We ran hybrid DFT (HSE06) on interstitial H near the interface of SiO$_{2}$ on the polar faces of Al$_{0.25}$Ga$_{0.75}$N (3.4 Å into the Al0.25Ga0.75N from interface 1, the metal face, (0001), of Al0.25Ga0.75N against SiO2, bonded to 1 N at charge +1, bonded to 2 Al + 1 Ga at charge -1) (remark: one site in one model; a metastable level; the H stays a proton, with its electrons on the stack's own atoms; its depth differs with its charge; this method missed its lab check) and found that its thermodynamic charge transition level ε(+1/0) referenced to the Al$_{0.25}$Ga$_{0.75}$N valence band maximum is 3.51 eV, its (+1/0) charge transition level below the CBM of Al$_{0.25}$Ga$_{0.75}$N is 0.21 eV, its (+1/0) charge transition level above the a-SiO$_{2}$ VBM is 4.45 eV, its E$_{c}$ − E(+1/0), amorphous SiO$_{2}$ is 3.03 eV, its thermodynamic charge transition level ε(0/-1) referenced to the Al$_{0.25}$Ga$_{0.75}$N valence band maximum is 2.08 eV and its (0/-1) charge transition level below the CBM of Al$_{0.25}$Ga$_{0.75}$N is 1.64 eV.
We ran HISS on a Ga dangling bond (backed by three N) with added Cl near the interface of Si3N4 on the polar faces of Al0.25Ga0.75N (0.6 Å into the Al0.25Ga0.75N from interface 1, the metal face, (0001), of Al0.25Ga0.75N against Si3N4) (remark: one site in one model; a metastable level in HSE06; a lower structure may be missing; the passivant also bonds to other atoms; the carrier is trapped on other atoms nearby; the same calculation in HSE06 missed its lab check) and found that its thermodynamic charge transition level ε(+1/0) referenced to the Al$_{0.25}$Ga$_{0.75}$N valence band maximum is 1.16 eV.
When O-on-N substitution close to the Al$_{2}$O$_{3}$/Al$_{0.25}$Ga$_{0.75}$N(0001) heterointerface (depth 3.6 Å in the Al$_{0.25}$Ga$_{0.75}$N, Ga-polar (0001) face against Al$_{2}$O$_{3}$, interface 1) is calculated with TASK (remark: one site in one model; a metastable level in HSE06; the same calculation in HSE06 missed its lab check), the thermodynamic charge transition level ε(0/-1) referenced to the Al$_{0.25}$Ga$_{0.75}$N valence band maximum is 3.26 eV.